formula & space group & case & method & remark & result \\
\hline
film of HfO2 on SiO2-covered Si(110) & - & Hf atom (bonded to 6 O at 2.03 to 2.27 Å; 2.2 Å from the defect's centre; 3.2 Å into the amorphous HfO2 from the SiO2/HfO2 interface nearest the channel's upper face) at an O vacancy (charge +2; 2.9 Å into the amorphous HfO2 from the SiO2/HfO2 interface nearest the channel's upper face) in a stack & r2SCAN ΔSCF on HSE06 geometries & atoms' shifts narrowly missed their lab check; one small model of the interface; atoms move off their sites; the defect has rebonded away from its first site; without the defect, a final state kept from drawing electrons into an empty level; a final state kept from drawing electrons into an empty level; the frozen core made Hf's shifts 21% too large in test molecules & core-level Hf 4f binding-energy shift (relative to the same atom without the defect) 0.65 eV \\
m-hafnium oxide & - & La(Hf)-Cu(i) pair, charge -2, atom: Hf with 7 O at 2.12 to 2.29 Å and 1 Cu at 2.58 Å, 2.6 Å from the defect & r2SCAN ΔSCF & such values missed their lab check, which had only other elements; the frozen core may make Hf's shifts 10 to 20% too large & core-level Hf 4f binding-energy shift (relative to the perfect crystal) -1.28 eV; initial-state part of the Hf 4f shift (relative to the perfect crystal) -0.73 eV; final-state (screening) part of the Hf 4f shift (relative to the perfect crystal) -0.55 eV \\
ordered Hf0.5Zr0.5O2 & Pc & La(Zr)-V(O) pair, polar orthorhombic phase, Hf and Zr in alternate (001) planes, charge -1, on the O site with 2 Zr at 2.04 to 2.16 Å and 1 Hf at 2.13 Å, atom: Hf with 6 O at 2.05 to 2.26 Å, 2.2 Å from the defect & r2SCAN ΔSCF & such values missed their lab check, which had only other elements; the frozen core may make Hf's shifts 10 to 20% too large & core-level Hf 4f binding-energy shift (relative to the perfect crystal) -1.07 eV; initial-state part of the Hf 4f shift (relative to the perfect crystal) -0.47 eV; final-state (screening) part of the Hf 4f shift (relative to the perfect crystal) -0.60 eV \\
amorphous HfO2 on monolayer WSe2 & - & Hf atom (bonded to 5 O at 2.00 to 2.11 Å; 2.0 Å from the defect's centre; 6.2 Å into the amorphous HfO2 from the interface) at an O vacancy (charge 0; 6.4 Å into the amorphous HfO2 from the interface) in a stack & r2SCAN ΔSCF on HSE06+D3(BJ) geometries & atoms' shifts narrowly missed their lab check; one small model of the interface; the frozen core made Hf's shifts 21% too large in test molecules & core-level Hf 4f binding-energy shift (relative to the mean line inside the amorphous HfO2 without the defect) -0.66 eV \\
monoclinic-phase (001) HfO2 on top of a-SiO2 & - & Hf atom (bonded to 6 O at 1.90 to 2.24 Å and 1 H at 1.94 Å; bonded to the added H; 1.6 Å into the monoclinic HfO2 from the interface) at interstitial H (charge -1; 0.4 Å into the monoclinic HfO2 from the interface) in a stack & r2SCAN ΔSCF on HSE06 geometries & atoms' shifts narrowly missed their lab check; one small model of the interface; the frozen core made Hf's shifts 21% too large in test molecules & core-level Hf 4f binding-energy shift (relative to the mean line inside the monoclinic HfO2 without the defect) -1.09 eV \\